Calculated properties

DFT (LDA) gives a bilayer of H-WSeTe (Se-W-Te from the bottom) on H-WSeTe (Te-W-Se from the bottom) midway between AbA BcB and AbA CaC stacking (stacking sequence read from the bottom up, capital letters denote anions) (remark: not checked against measurements) an energy difference ΔE with respect to the AbA BcB stacking order of 22.44 meV per unit cell and a distance from the top atomic plane of the lower layer to the bottom atomic plane of the upper layer of 3.129 Å.

r2SCAN+rVV10 gives a bilayer of MoSSe (Se-Mo-S from the bottom) on MoSSe (S-Mo-Se from the bottom) with its upper layer shifted 1/6 of the cell's long diagonal from AbA AbA stacking (at +4% biaxial strain, sites lettered from the bottom, anions in capitals, AbA BcB is at 1/3) (remark: not checked against measurements) an energy difference ΔE with respect to the AbA BcB stacking order of 47.90 meV per unit cell, a distance from the top atomic plane of the lower layer to the bottom atomic plane of the upper layer of 3.615 Å and an electrostatic potential of the top vacuum region relative to the bottom one of -7.7 mV.